1. CS₁₄ (R3̄m, No. 166), (0001) biaxial strain, ε = +1.5%: r2SCAN+D3(BJ) electron effective mass 0.58 m_e
2. NaBiS₂ (R3m, No. 160): HSE06 electron effective mass 0.25 m_e
3. LuBiH2O2S2 (Pm), on the lattice of YLuH2O2S2: BLYP electron effective mass 0.45 m_e
4. Sc₂CuAgO₄ (P6̄m2, No. 187): LDA electron effective mass 0.79 m_e
5. Sr2BiI (R-3m): rev-vdW-DF2 electron effective mass 0.16 m_e
6. InGaAl₄Se₆ (Cm, No. 8), sheared by +3.38% between the [010] and [001] axes: SCAN+rVV10 (remark: doubtful) electron effective mass 0.54 m_e
7. ZrSi₃C₄ (Amm2, No. 38): GFN1-xTB (tight binding) electron effective mass 1.75 m_e
8. Ca₃Hf₂S₇ (I4/mmm, No. 139): r2SCAN electron effective mass 0.27 m_e